[PBEsol] α-quartz SiO2(10-10) with 7.6 vicinal silanols per nm², band of the O-H stretch of hydrogen-bonded OH bonded to Si (5 modes per cell), lateral cell size 1.3 nm² (remark: not checked against measurements): integrated IR absorption intensity per cell, polarised along the surface normal = 5.0 km/mol